Q: What does PBEsol give for MgCdZn2S4 in I-42m?
A: The bulk modulus is 68 GPa.

Q: What does HSE06 give for Hf2ZrCrN4 in Pmmm?
A: The bulk modulus is 250 GPa.

Q: What does PET-OMAD-S (machine-learned potential) give for MgTlAlTe4 in I-4?
A: The bulk modulus is 26 GPa.

Task: estimate the PBEsol result for CoBi2O6 in P-31m (remark: doubtful).
Answer: bulk modulus 130 GPa

Q: What does MACE-MPA-0 (machine-learned potential) give for NiAg8 in I4/mmm?
A: The bulk modulus is 88 GPa.

Task: estimate the MACE-MPA-0 (machine-learned potential) result for Ag2B in P6_3/mmc.
Answer: bulk modulus 74 GPa

Q: What does PET-OMAD-S (machine-learned potential) give for Ag2Sn in Cmcm?
A: The bulk modulus is 82 GPa.

Task: estimate the PET-OMat-S (machine-learned potential) result for Co4Cu5Ni in P2/m.
Answer: bulk modulus 170 GPa